When IrPt (Pm-3m) is calculated with MS-B86bl, the calculated energy band gap is 0.00 eV.